Calculated properties

rev-vdW-DF2 run on the reaction SiClN(CH3)2* → SiN(CH3)2* + Cl* on Si-terminated hexagonal MoSi2(10-11) (remark: not checked against measurements) finished: ΔE_rxn (species adsorbed separately) = -0.22 eV
rev-vdW-DF2//r2SCAN+rVV10 run on amorphous Al2O3 with 7.2 OH/nm², reaction O-H* + HfCp2Cl2 → O-Hf(C5H5)Cl2* + CpH (HfCp2Cl2 = dichlorobis(cyclopentadienyl)hafnium), 1.11 nm² periodic slab model (remark: r2SCAN+rVV10 missed its lab check on barriers; one patch of a glass that a learned potential made; the slab has a lower form) finished: energy barrier with respect to the adsorbed state = 0.87 eV, transition-state energy relative to the separated reactants = -0.32 eV
r2SCAN+rVV10 run on polar orthorhombic ZrO2 containing Si on 3.12% of cation sites and uncompensated V_O on 3.12% of O sites, zero stress, one Zr31SiO62 SQS supercell, coherent switching path through the t-phase (remark: this method missed its lab check; real films switch at far lower fields) finished: intrinsic coercive field from the maximum slope of the switching path, forward = 7.5 MV/cm, E_c (intrinsic, max. path slope, backward) = 6.7 MV/cm
r2SCAN-D4//ωB97X-D3(BJ) run on gas-phase ion-pair formation e⁻ + AlMe2(NHMe) → AlMe2⁻ + NHMe⁺ (rearranged) + e⁻ (remark: not checked against measurements) finished: thermochemical reaction threshold ΔE(0 K) = 9.54 eV
B2GP-PLYP-D3(BJ)//ωB97X-D3(BJ) run on gas-phase dissociation GaMe2(NCO) → GaMe(NCO) + CH3 (remark: not checked against measurements) finished: BDE at 0 K = 3.18 eV
ωB97M-V//r2SCAN+rVV10 run on SiH3(NEt2) adsorbed on amorphous HfO2 with 6.7 OH per nm², non-dissociative adsorption, θ = 0.84 nm⁻² (remark: not checked against measurements; one small patch, and a learned potential made the glass) finished: adsorption energy (negative if bound) = -1.29 eV
r2SCAN-D4//ωB97X-D3(BJ) run on gas-phase dissociative ionization e⁻ + SiCl2(NHtBu) → SiCl2⁺ + NHtBu + 2 e⁻ (remark: not checked against measurements) finished: thermochemical reaction threshold ΔE(0 K) = 11.97 eV
DD-r2SCAN run on cubic Sc2O3 (Ia-3), Al on Sc's site, in its lowest form at each charge (remark: the supercell may bias an open shell's anisotropy; not checked against measurements) finished: minimum dE_f/dε over defect orientations for biaxial tensile strain in the (001) plane, q = -1, E_F at the VBM = 71 meV/%, biaxial strain coefficient of the defect formation energy ((001) plane, tensile positive), highest value over all orientations, charge state -1, Fermi energy at the valence-band edge = 76 meV/%, dE_f/dε for uniaxial stress ∥ [110] (ε > 0 in tension, q = -1, E_F = E_VBM, min. over orientations) = 13 meV/%, upper limit over orientations of the formation energy vs. tensile strain slope, uniaxial stress along [110], charge -1, Fermi energy at the valence band edge = 45 meV/%
GGA-PBEsol run on rock-salt MgO Σ3 (55-7)/(-1-13)[1-10] asymmetric tilt grain boundary (remark: from thin grains and few k-points, so it can be tenths of an eV off; the two grains' band edges are offset, which narrows the gap) finished: highest occupied level relative to the bulk valence band maximum = 0.29 eV, lowest unoccupied level relative to the bulk conduction band minimum = -1.14 eV
LC-ωPBE-D3(BJ)/SMD//B3LYP-D4 run on aqueous-phase F⁻ attack that cleaves the Si–N bond of the SiN_x model cluster Si(NH2)(OH)2-NHSiH3, explicit solvation by 3 further H2O, 1 mol dm⁻³ etchant, by an associative mechanism (remark: this method missed its lab check; in ωB97M-V/SMD it lies below a neighboring minimum, so is no barrier from that side) finished: fourth transition-state free energy with respect to infinitely separated reactants (silicon–nitrogen bond cleavage, 25 °C) = 51.8 kJ mol⁻¹
r2SCAN+rVV10 run on Cu(111) with one atom added on the surface, added Cu atom (originally bonded to 3 Cu) carrying 1 Br and 1 PMe3, in-plane supercell area: 1.37 nm2 finished: Cu Bader charge = 0.22 e, Σq_Bader over the ligands = -0.25 e, outward shift of the Cu atom = 0.10 Å, minimum bond length of the Cu atom to the surface = 2.40 Å, number of bonds still linking the Cu atom to the surface = 3
r²SCAN run on amorphous In-Ga-Zn oxide (In:Ga:Zn = 3:2:1), O atom (bonded to 2 In, 1 Ga and 1 Zn; 3.53 Å from the defect) at an O vacancy holding one H (charge -1; as H on metal; the missing O was bonded to 2 In and 2 Ga; nearest metals Ga at 2.0 Å, In at 2.1 Å, In at 2.2 Å, Ga at 2.2 Å and In at 3.5 Å) (remark: not checked against measurements; a learned potential made the glass; metals trap two of the electrons, and in HSE06 such forms are almost never as stable as charge +1; without the cell's charged background, about 0.2 eV higher per unit of positive charge; with the core hole its sign may differ) finished: ΔE_B(O 1s, initial state) with respect to the pristine-film O average = -0.34 eV, O 1s binding energy shift in the initial-state approximation, relative to the same atom without the defect = -0.06 eV
r2SCAN-D4//PBE0-D3(BJ) run on gas-phase reaction Sn(OEt)4 → Sn(OH)(OEt)3 + C2H4 (remark: not checked against measurements) finished: enthalpy of activation at 298 K (one step) = 233.3 kJ mol⁻¹
r²SCAN run on non-crystalline In-Zn oxide of metal composition In:Zn = 1:3, O atom (bonded to 1 In and 3 Zn; 2.46 Å from the defect) at interstitial H (charge +1; as a hydroxyl; nearest metals Zn at 2.4 Å, Zn at 2.4 Å, Zn at 2.5 Å, Zn at 2.9 Å and Zn at 2.9 Å) (remark: such values missed their lab check; a learned potential made the glass) finished: ¹⁷O quadrupole coupling constant (C_Q) = -1.13 MHz, asymmetry η_Q of the quadrupole coupling tensor = 0.66
ωB97M-V//ωB97X-D3(BJ) run on gas-phase dissociation WO(NMe2)⁺ → WO⁺ + NMe2 (remark: not checked against measurements; a ground state's spin is unsure; spin-contaminated) finished: energy change on dissociation at 0 K = 4.30 eV
TASK on r2SCAN geometries run on InP (space group F-43m) doped with 6.1×10²⁰ cm⁻³ Si occupying 3.12% of the In sublattice, neutral dopant repeated periodically, cell clamped at the dopant-free r2SCAN+rVV10 lattice, SO coupling ignored (remark: not checked against measurements) finished: valence-band shift ΔE_v relative to the undoped crystal, aligned at the host cores = -0.062 eV, band-unfolding weight of the VBM state = 96 %, fraction of the valence band edge state on silicon = 0.3 %, E_C(doped) − E_C(undoped) with the host cores aligned = -0.162 eV, Bloch spectral weight of the CB edge = 87 %, Si contribution to the conduction band minimum = 3.9 %
HISS run on N on O's site in amorphous In-Ga-Zn oxide (In:Ga:Zn = 2:1:3), at an O site originally bonded to Ga at 1.78 Å, Zn at 1.88 Å, Zn at 1.97 Å (remark: a learned potential made the glass; not checked against measurements, and a related check on crystals missed; a single hole may be bound too weakly; one site in one model) finished: (1+/0) CTL below the CBM = 1.15 eV, (0/1−) CTL below the CBM = 0.32 eV, (1+/0) CTL above the VBM = 2.00 eV, (0/1−) CTL above the VBM = 2.83 eV
scalar-relativistic PBE0 run on isolated He⁰–Xe⁰ atom pair, state: lowest found, energy reference: free atoms (remark: the same calculation in r2SCAN missed its lab check on noble gases' repulsion below 80 eV) finished: two-body interaction energy at 1.4 Å separation = 9.979 eV, two-body interaction energy at 1.5 Å separation = 7.464 eV, two-body interaction energy at 1.6 Å separation = 5.555 eV, two-body interaction energy at 1.8 Å separation = 3.018 eV, two-body interaction energy at 2 Å separation = 1.598 eV, two-body interaction energy at 2.2 Å separation = 0.826 eV
BEEF-vdW on rescaled rev-vdW-DF2 geometries run on In in place of one Rh atom 1.8 Å below the Rh(100) surface (remark: the same calculation in rev-vdW-DF2 missed its lab check on pure metals) finished: substitution energy of In for Rh (In referenced to gas-phase InH3 minus 3/2 H2, Rh to solid Rh) = -2.34 eV, energy of the impurity at this site relative to the same kind of site 3.7 Å deep (negative means more stable here) = -0.09 eV
rev-vdW-DF2 run on reaction H2* → 2 H* on Sc/Si-terminated ScSi(010) (axes c < a < b) (remark: not checked against measurements) finished: ΔE_rxn (species adsorbed separately) = -0.55 eV
r²SCAN run on a-InGaZnO4, Ga atom (bonded to 4 O; 2.98 Å from the defect) at an O vacancy holding two H (charge +2; as one H on metal and a hydroxyl; the missing O was bonded to 2 Ga and 1 Zn; nearest metals Ga at 1.8 Å, Ga at 1.9 Å, Zn at 2.5 Å, Zn at 3.9 Å and Ga at 3.9 Å) (remark: not checked against measurements; a learned potential made the glass; without the cell's charged background, about 0.2 eV higher per unit of positive charge; with the core hole its sign may differ) finished: ΔE_B(Ga 1s, initial state) with respect to the pristine-film Ga average = -0.07 eV, Ga 1s binding energy shift in the initial-state approximation, relative to the same atom without the defect = 0.24 eV
DFT-LDA run on Li/P co-substituted wurtzite GaN with cation-site fractions of 4.17% Li and 4.17% P, zero stress, single Ga44Li2P2N48 SQS, monodomain state (remark: not checked against measurements) finished: piezoelectric tensor element e33 = 0.80 C m⁻², piezoelectric tensor element e31 = -0.46 C m⁻², piezoelectric tensor element e15 = -0.31 C m⁻², piezoelectric stress constant e31,f of a clamped thin film = -0.66 C m⁻²
r²SCAN run on interstitial O2 in a-InGaZnO with In:Ga:Zn = 2:3:1, charge -1, as a superoxide ion, with O bonded to no metal, and O bonded to Ga at 2.11 Å, In at 2.43 Å (remark: a learned potential made the glass) finished: d(O–O) = 1.321 Å, highest harmonic vibrational frequency of the defect atoms (host fixed) = 1185 cm-1, avg. Bader charge per atom of that O = -0.41 e
r2SCAN on HSE06 geometries run on α-quartz SiO2, Si-site Ir (Ir(Si)), charge 0, spin 3/2, about C1 symmetry, nucleus: Ir with 4 O at 1.84 to 1.86 Å, part of the defect and with the most spin (remark: transition-metal guests' couplings missed their lab check; the orbital term is left out, and may be large; the isotropic part lacks core polarization; in a test radical the isotropic part was over 25% off the all-electron value) finished: axial ¹⁹³Ir hyperfine coupling b (A∥ = a + 2b) = -1.99 MHz
GGA-PBEsol run on YAlSi (Cmcm), r2SCAN-optimized geometry with lattice parameters a < c < b finished: Sharvin conductance per unit area through the (111) plane = 0.437 ×10¹⁵ S/m²
r²SCAN run on normal O site near the interface of an amorphous SiO2 film on amorphous InGaZnO4, 5.6 Å into the amorphous SiO2 from interface 1, total charge +1, reaction: O-H → H on another O, sought towards the channel's middle (remark: one path at one site in one model; the products have a lower arrangement; only H's modes are counted; not checked against measurements) finished: ZPE correction to the forward barrier (H) = -0.139 eV, ZPE correction to the forward barrier (D) = -0.099 eV, zero-point contribution to the barrier of the back reaction with hydrogen = -0.132 eV, change in reverse barrier height due to zero-point energy, D case = -0.093 eV, ZPE(final state) − ZPE(initial state), H isotope = -0.007 eV, zero-point energy correction to the reaction energy, with deuterium = -0.005 eV
LAK on r2SCAN geometries run on amorphous In-Ga-Zn-O (In:Ga:Zn = 1:2:1), O atom (neighbours Ga at 1.90 Å (which has 4 O), Zn at 1.96 Å (4 O), Zn at 2.00 Å (4 O); 2.09 Å from the defect) at an O vacancy (charge +1; the missing O was bonded to 1 In and 2 Ga; nearest metals Ga at 1.7 Å, In at 1.8 Å, Ga at 2.8 Å, Zn at 3.3 Å and Ga at 3.4 Å) (remark: not checked against measurements; a learned potential made the glass; this form is never the stable one in HSE06) finished: isotropic ¹⁷O hyperfine constant a_iso = -65.2 MHz, smallest-magnitude ¹⁷O A-tensor principal component = -56.2 MHz, ¹⁷O hyperfine principal value (intermediate in magnitude) = -56.4 MHz, ¹⁷O hyperfine coupling A_zz (largest-magnitude principal value) = -83.1 MHz
r2SCAN+rVV10 run on amorphous organosilicate dielectric (SiCOH) with a CH2 bridge fraction of 0.25 (model composition Si32C16O48H32), reaction Si-O + H2 → Si-H + H-O of one molecule with one Si-O bond, site selected for a low-energy activated complex, Si–O distance 1.63 Å, first shell of 3 O and 1 C for the attacked Si and 2 Si for the leaving O, Si–O–Si = 127° (remark: this method missed its lab check on reaction energies; the glass is a bond-switching model) finished: product-state energy with the free molecule plus empty glass as the zero of energy (negative = more stable) = 1.68 eV
r2SCAN-D4//ωB97X-D3(BJ) run on the gas-phase dissociative ionization e⁻ + MoF4(OH) → MoF4⁺ + OH + 2 e⁻ (remark: not checked against measurements) finished: thermochemical reaction threshold ΔE(0 K) = 12.79 eV
HSE06 on r2SCAN geometries run on non-crystalline In-Zn oxide of metal composition In:Zn = 5:1, O atom (bonded to 4 In; 2.95 Å from the defect) at an O vacancy holding one H (charge +1; as H on metal; the missing O was bonded to 4 In and 1 Zn; nearest metals Zn at 1.9 Å, In at 2.4 Å, In at 2.6 Å, In at 2.8 Å and In at 2.8 Å) (remark: such values missed their lab check; a learned potential made the glass) finished: ¹⁷O quadrupole coupling constant (C_Q) = -1.79 MHz
RPBE run on Cr segregated at the Σ7 (21-30)[0001] symmetric tilt grain boundary in hcp Ru, Γ = 1/0.61 atoms/nm² (remark: only its sign in r2SCAN was checked against measurements; the host has moments that may be an artifact) finished: ΔW_sep per solute atom (Rice-Wang), as-cleaved solute site, negative for embrittlement = -0.10 eV
harmonic transition-state theory on rev-vdW-DF2 run on splitting of surface-bound SiH2N(C(CH3)(NCH3))(CH3) into surface-bound SiHN(C(CH3)(NCH3))(CH3) and one hydrogen adatom on the NiSi(111) face terminated by both nickel and silicon (remark: this method missed its lab check on barriers; the surface itself rearranges; the barrier may be too low, as DFT didn't follow the whole path) finished: log10 of the site-normalized backward rate constant in s⁻¹ at unit coverages, 300 °C = 5.2